First-principles data

rev-vdW-DF2 on r2SCAN+rVV10 geometries gives one Rh atom on free-standing monolayer 1T-PtS2 with two S vacancies, one in each face and as close as they can be (remark: the same calculation in r2SCAN+rVV10 missed its lab check; the empty opening is metastable) a binding energy (at its deepest site, against the free atom, positive if bound) of 4.85 eV, an energy relative to the free atom (at the transition state for passing through) of -3.15 eV, an energy relative to an adatom on the pristine sheet (at its deepest site) of -1.48 eV and an energy relative to an adatom on the pristine sheet (at the transition state for passing through) of 0.22 eV.
PBEsol with a finer k-mesh on r2SCAN+rVV10 geometries gives a shorted capacitor of wurtzite Ga0.67Sc0.33N (0001) between Al(111) electrodes (8 cation planes thick, ordered alloy with zigzag chains of the rarer cation, fcc Al strained to fit the film, single domain) (remark: the same calculation in r2SCAN+rVV10 missed its lab check; an electrode reconstructed; an interface reacted; includes any change in the interface's bonding) a change in the electron barrier on polarization switching (pointing away from the electrode minus toward it) of -0.17 eV.
LDA on rescaled PBEsol geometries gives the step edge parallel to [0001] between (10-10) terraces of Ru (P6_3/mmc) (unreconstructed, terrace ending in a close pair of planes, one layer high, from the vicinal (6-1-50) surface with terraces 14.8 Å wide, lowest-energy edge termination in PBEsol, whose least coordinated atom is Ru with 7 neighbours) (remark: such dipoles came out smaller than the few measured ones) a step dipole moment per period (positive if it lowers the work function) of 0.225 D.
r2SCAN-D4//ωB97X-D3(BJ) gives the product-side complex on the gas-phase silylation pathway from Al(CH3)2Cl + SiHCl3 to Al(SiCl3)(CH3)2 + HCl (singlet) (remark: not checked against measurements) an enthalpy at 298 K relative to the separated reactants of 110.5 kJ/mol.
PBE0-D3(BJ)//ωB97X-D3(BJ) gives dissociative electron attachment to gas-phase InFI2 yielding F⁻ and InI2 (remark: not checked against measurements) a thermochemical threshold energy at 0 K of 1.05 eV.
HSE06//r2SCAN+rVV10 gives β-Si3N4(10-10) after N → 3 F substitution at 1.5 sites/nm² on the clean surface (1.32 nm² cell) (remark: a rebuilt layer, which a real surface needn't reach) a highest occupied level of the slab's upper half (relative to vacuum) of -7.17 eV and a lowest unoccupied level of the slab's upper half (relative to vacuum) of -2.77 eV.
DD-r2SCAN gives the N(O) defect in indium gallium zinc oxide InGaZnO4 (P2/m) (with its cations ordered, on the O site with 2 Ga + 2 Zn neighbours at a mean 1.99 Å, net spin 2 μB at charge +3 and 1 μB at charge +2) (remark: one charge is never the lowest (negative U); the spin is unsure; an unsure charge correction) a mass-weighted displacement ΔQ between the charge states (+3/+2) of 5.24 amu^½ Å and a largest displacement of an atom between the charge states (+3/+2) of 0.40 Å.
r2SCAN meta-GGA predicts that the H(i) defect in c-Si (charge +1) (remark: such values missed their lab check; one k-point can split like atoms by about 0.3 eV; the frozen core may make Si's shifts 10 to 20% too large) has an initial-state Si 2p binding-energy shift from the perfect crystal (mean over 2 atoms 1.6 Å from the defect's centre) of 1.02 eV, an initial-state Si 2p binding-energy shift from the perfect crystal (mean over 6 atoms 3.1 Å from the defect's centre) of 0.38 eV and an initial-state Si 2p binding-energy shift from the perfect crystal (mean over 7 atoms 4.0 Å from the defect's centre) of 0.31 eV.
vdW-DF2 predicts that SiMe4 adsorbed on TiN(111), with a full layer of NH in the places of the next N (coverage 1.08 per nm², intact) (remark: not checked against measurements; an idealized termination) has an adsorption energy (negative if bound) of -0.42 eV.
HSE06 hybrid DFT predicts that H_O in a-InZnO (In:Zn = 1:1) (mean over sites) (remark: a learned potential made the glass; not checked against measurements; the RPA puts such levels lower in energy; leaves out sites that trap nothing, so probably too deep for the whole film; some of its traps are shallow in r2SCAN, and may ionise in a larger cell) has a transition level below conduction band (+1/-1) of -1.08 eV and a transition level below conduction band (+1/-1, after any downhill hop at each charge) of -1.19 eV.
GGA-PBEsol gives Be-alloyed rock-salt MgO containing 2 Be in place of Mg per 16 formula units (one quasi-random cell, (111) film clamped to the lattice of VN, space group P1, pseudocubic axes a ≤ b ≤ c, single domain at 0 K and fixed strain) (remark: not checked against measurements; r2SCAN+rVV10 misses the rise in permittivity seen in real (Be,Mg)O films) a permittivity between fields of ±1 MV/cm (normal to the film) of 9.97, a polarization induced by 1 MV/cm (normal to the film, in the stiffer sense) of 0.79 μC/cm² and an energy density stored at 1 MV/cm (normal to the film, in the stiffer sense) of 0.40 J/cm³.
RPBE on rescaled rev-vdW-DF2 geometries predicts that substitutional Zn at the Nb site 4.1 Å below the Si-terminated NbSi2(10-12) surface (remark: the same calculation in rev-vdW-DF2 missed its lab check on pure metals) has a substitution energy (Zn taken from solid Zn, Nb returned to solid Nb) of 3.57 eV.
DFT-LDA gives a bilayer of α-In2Se3-type Ga2S3 (fourfold side down) sliding from AbBcA BaAcB to AbBcA CbBaC stacking (sites lettered from the bottom, anions in capitals) (remark: not checked against measurements; the LDA lacks long-range dispersion) an interlayer binding energy (in AbBcA BaAcB stacking) of 9.00 meV/Å².
HSE06 (relaxed in HSE06) gives H interstitial in amorphous In-Ga-Zn-O (In:Ga:Zn = 1:2:1) (remark: a learned potential made the glass; not checked against measurements) a standard deviation over sites of the lowest single-hop barrier (charge +1, the proton moves to another O) of 0.29 eV.
PBEsol ΔSCF on r2SCAN+rVV10 geometries predicts that an F atom (in C4F2; bonded to C; one of 2 alike) of reacted hexafluorobutadiene (split into C4F2 (on N and Ta) and 4 × F (on Ta)) on bare cubic TaN(100), distorted (coverage 0.65 per nm²) (remark: its lab check passed, but had no case like this; the thin slab distorts; the surface is metastable, as it has a lower form; the slab is probably too thin, so it may be 0.4 eV off; other products may be lower) has a core-level F 1s binding energy (from the Fermi level, calibrated to one measured line) of 686.46 eV.
r2SCAN ΔSCF on r2SCAN+rVV10 geometries gives a surface O atom (bonded to H and Hf, and to Si of the adsorbate; 2.0 Å below the adsorbate-free surface's top heavy atom; one of 2 alike) beside intact adsorbed SiF4 on a-HfO2 (6.7 OH/nm²) (coverage 0.84 per nm²) (remark: its lab check passed, but had no case like this; one small patch, and a learned potential made the glass) a core-level O 1s binding energy (from the vacuum level of the adsorbate-free surface, calibrated to one measured line) of 536.86 eV, a core-level O 1s binding-energy shift (relative to the substrate's own line) of 2.51 eV, an initial-state part of the O 1s shift (relative to the substrate's own line) of 1.00 eV and a final-state (screening) part of the O 1s shift (relative to the substrate's own line) of 1.51 eV.
LDA + Kubo-Greenwood on PBEsol geometries gives randomly distributed substitutional Si on W sites in tungsten silicide WSi2 (I4/mmm) (5.8 per 100 lattice sites, or 17% of the W sites, atoms at rest, averaged over directions) (remark: not checked against measurements; the host has few or slow carriers, so it may be off severalfold) a residual resistivity of 272 μΩ cm and a residual resistivity per defect concentration of 47 μΩ cm per % of sites.
rev-vdW-DF2 predicts that CHC overlayer on CoSi(100) with both Co and Si exposed (1.17 nm² cell) (remark: not checked against measurements; the surface itself rearranges) has a mean formation energy per adsorbate (6.0 per nm², against CH4(g) and H2(g)) of 3.30 eV, a mean formation energy per adsorbate (6.8 per nm², against CH4(g) and H2(g)) of 3.36 eV, a mean formation energy per adsorbate (7.7 per nm², against CH4(g) and H2(g)) of 3.48 eV, a mean formation energy per adsorbate (9.4 per nm², against CH4(g) and H2(g)) of 3.69 eV and a mean formation energy per adsorbate (10.2 per nm², against CH4(g) and H2(g)) of 3.75 eV.
GGA-PBEsol gives PbSnO3 perovskite (stress-free, space group R3c, pseudocubic axes a ≤ b ≤ c, single domain at 0 K and fixed strain) (remark: not checked against measurements; the cell is polar, so this may be a frozen ferroelectric's response) a lowest principal static permittivity of 45.0, a middle principal static permittivity of 53.5 and a highest principal static permittivity of 53.6.
RPBE//r2SCAN+rVV10 gives the reaction O-MoOCl3* + NH3 → O-MoOCl2(NH2)* + HCl (co-reactant's ligand exchange; following O-H* + MoOCl4 → O-MoOCl3* + HCl; the grafted Mo is bonded to one O of the surface) on α-cristobalite SiO2(101) surface with a single-silanol density of 4.9 nm⁻² (1.63 nm² cell) (remark: not checked against measurements) an adsorption energy before reaction (negative if bound) of -0.70 eV, a reaction energy (from the separated reactants to the separated products) of 0.48 eV and a reaction energy (from the separated reactants to the separated products, at the best site found) of 0.35 eV.
HSE06 ΔSCF on r2SCAN geometries gives the As(Sn) defect in rutile SnO2 (charge +1, atom: O with 1 As at 1.88 Å and 2 Sn at 2.13 to 2.15 Å, 1.9 Å from the defect) (remark: such values missed their lab check) a core-level O 1s binding-energy shift (relative to the perfect crystal) of 0.73 eV.
GGA-PBEsol gives TiO2 (anatase) ((101) film at -2% biaxial strain, space group C2/m) (remark: not checked against measurements) a strain energy relative to the stress-free cell of 23.7 meV per formula unit and a mean in-plane stress (positive if tensile) of -5.5 GPa.
r2SCAN+rVV10 predicts that an N(Si)2 dangling-bond defect near the interfaces of Si3N4 with the polar faces of Al0.25Ga0.75N (3.3 Å into the amorphous Si3N4 from interface 2, the N face, (000-1), of Al0.25Ga0.75N against Si3N4, total charge 0, reaction: N• + H2 → N-H + H) (remark: one path at one site in one model; the released atom ends up bonded, not free; the reactants have a lower arrangement; not checked against measurements) has a reaction energy (final less initial state) of -1.30 eV.
r2SCAN+rVV10 predicts that the reaction Si-CH3 + HF → Si-F + CH4 of one molecule with one Si-CH3 bond in hydrogenated amorphous silicon carbide (SiC:H) with 42% H (modelled as Si40C44H60) (at one 1.88 Å bond picked as typical, with the attacked Si bonded to 4 C, and the leaving C to 3 H and 1 Si at angles of 106°, 108° and 120° to the bond, with the molecule beside it, before it reacts) (remark: the glass is a bond-switching model) has a distance from the attacked Si to the leaving C of 1.88 Å, a distance from the attacked Si to the molecule's F of 3.59 Å, a distance from the molecule's F to the transferred H of 0.96 Å and a distance from the leaving C to the transferred H of 2.97 Å.